Bi2Sb2S3Te3 (Cm, monoclinic) by PBE+D3(BJ) => a 19.41 Å, lattice constant b 4.141 Å, unit-cell edge length c 7.169 Å, calculated density 6.612 g/cm3, mean nearest-neighbour (NN) spacing 2.825 Å, conventional unit-cell parameter β 96.29 degrees
BaSr2Nb3O9 (P4/mmm, tetragonal), +1.6% biaxial strain in the (110) plane by DFT-PBEsol => density of states N(E) averaged over approximately EF ± 0.4 eV 0.241 states/eV per atom, average of the two in-plane principal stresses (tension taken as positive) 4.785 GPa